According to PBEsol, the (010) surface of C54 TiSi2 [Fddd] (4.1 Å film) has a vacuum work function of 4.46 eV. Experiment gives TiSi2 (Fddd) a work function of 4 eV.
At the r2SCAN level, the (100) surface plane of ReCoB [Pnma, no. 62] (thickness t = 11.1 Å) shows a vacuum work function of 5.33 eV.
According to PBE, the (001) surface plane of HfTi$_2$V$_2$N$_5$ [Immm, no. 71] (thickness t = 15.0 Å) has a vacuum work function of 2.76 eV.
At the AM05 level, a (11$\bar{2}$0) slab of TaC (roughly 8 Å in thickness, outermost Ta sites occupied by W) shows a vacuum work function of 4.11 eV.
According to LDA, the (100) surface plane of orthorhombic PtSi [Pnma, no. 62] (thickness t = 11.2 Å) has a vacuum work function of 5.22 eV. Experiment gives PtSi (Pnma) a work function of 5.4 eV (300 K).
At the BLYP level, a (111) slab of Rb$_2$SbCl$_6$ (roughly 12 Å in thickness, outermost Rb sites occupied by Cs) shows a vacuum work function of 4.87 eV.
According to rSCAN, an As atom occupying a Se lattice site (site 3 of 3) in a sheet of Sn$_3$SSe$_3$Te$_2$ (x_As = 16.7%) (remark: doubtful: the k-mesh, or the interpolation on it, may be too coarse) has a vacuum work function of 5.78 eV.
According to LDA, the (001) surface plane of PtCu$_2$ [I4/mmm, no. 139] (thickness t = 9.8 Å) has a vacuum work function of 4.79 eV.
According to PBE, the (11$\bar{2}$0) surface plane of MnB$_2$ [P6/mmm, no. 191] (thickness t = 4.5 Å) (remark: not the ground state) has a vacuum work function of 5.58 eV. As measured, MnB2 (P6/mmm) has a work function of 4.14 eV (thermionic emission).
At the PBE level, the (001) surface plane of rock-salt TiN (thickness t = 6.3 Å) shows a vacuum work function of 2.66 eV. Experimentally, TiN (Fm-3m) has a work function of 4.7 eV.
At the LDA level, the (10$\bar{1}$0) surface plane of HfCoGa [P$\bar{6}$2m, no. 189] (thickness t = 6.0 Å) shows a vacuum work function of 3.68 eV.
At the r²SCAN+D3(BJ)-ATM level, the (001) surface plane of MnP-type PdGe (thickness t = 6.2 Å) shows a vacuum work function of 4.44 eV.